sodium mercury tin selenide (Na$_{2}$HgSnSe$_{4}$) [I$\bar{4}$]
functional: DFT (PBEsol)
hole conductivity effective mass (directional harmonic mean): 0.447 m_e
G$_{Hill}$: 5.90 GPa
Young's modulus (Voigt–Reuss–Hill average): 16.37 GPa
C$_{11}$: 41.48 GPa
C$_{12}$: 24.77 GPa
C$_{13}$: 23.89 GPa